Computed values

Pt2MnZr (I4/mmm, #139) was studied in DFT (r2SCAN), where its density of states within about 0.2 eV of the Fermi level equals 0.539 states/eV per atom, its mean Fermi velocity equals 4.520 10⁵ m/s, its spin polarisation near the Fermi level equals -34.90 % and its largest spin moment on one atom equals 4.096 μB.